First-principles data

## In12RhV3O28 (P1)
r²SCANh results
formation energy: -1.9 eV per atom

## tetragonal CsI$_{2}$ (I4/mmm, #139)
r²SCAN+rVV10 results
average volume per atom: 52 Å³ per atom

## hexagonal YHgIn (P6$_{3}$mc, #186)
r²SCAN results
ρ$_{calc}$: 9.02 g/cm^3
energy relative to competing phases: -66 meV atom⁻¹
cohesive energy per atom: 2.94 eV per atom
DOS(E$_{F}$): 0.14 per eV per atom

## cubic ordered AcHg$_{0.5}$Zn$_{0.5}$ (Fm-3m, #225)
r²SCAN results
average volume per atom: 31 Å³ per atom

## ilmenite-type NiMnO$_{3}$
r²SCAN results
elongation of the Wulff polyhedron: 1
Wulff shape flatness: 1.558
largest {hkl} Wulff area fraction: 42 %
average surface energy of the equilibrium crystal shape: 1.40 J/m2
E$_{f}$ of a 5 nm nanoparticle: -1.638 eV per atom
sphericity of the Wulff shape: 0.91

## orthorhombic zinc silicon nitride (Pna2$_{1}$, #33)
a search for hops corrected in HSE06 (with a learned potential, which alone relaxed some or all structures) results
copper interstitial migration energy along the most favorable pathway (HSE06): 0.502 eV

## 2H-barium nickel trioxide
r²SCAN+U results
Li intercalation capacity: 107 mAh/g

## orthorhombic TiSn$_{7}$O$_{16}$ (Immm, #71)
HSE06 results
formation energy: -1.9 eV per atom

## hexagonal Hf$_{15}$Sn (P-6m2, #187), treated as non-magnetic
r²SCAN results
ρ$_{calc}$: 13.08 g/cm^3
cohesive energy per atom: 6.22 eV per atom
DOS(E$_{F}$): 0.752 per eV per atom

## orthorhombic CuPtSbS$_{3}$ (P2$_{1}$2$_{1}$2$_{1}$, #19)
HSE06 with spin-orbit coupling where it matters, at 300 K results
hole density-of-states effective mass (HSE06): 1.47 m0

## monoclinic Na$_{3}$Ca$_{2}$SbS$_{6}$ (C2/m, #12)
r²SCAN results
formation energy: -1.4 eV per atom

## tetragonal Rb$_{8}$Na$_{16}$Sb$_{7}$AsSe$_{32}$ (I-42m, #121), (101) facet
r²SCAN results
remark: may be polar
E$_{surf}$: 0.4 J/m2

## rhombohedral Mg$_{3}$WO$_{6}$ (R3, #146)
r²SCAN results
magnetization M: 0.0 Bohr magnetons per atom

## cubic Tb$_{2}$PtZn (Fm-3m, #225), (111) facet
r²SCAN results
E$_{surf}$: 1.2 J/m2

## orthorhombic LaMn$_{2}$GeN (Cmcm, #63)
r²SCAN+rVV10 results
magnetization M: 0.0 Bohr magnetons per atom

## orthorhombic Sm$_{2}$Ta$_{3}$O$_{8}$S$_{2}$ (Pbam, #55)
r²SCAN results
remark: 4f moments left out
magnetization M: 0.0 Bohr magnetons per atom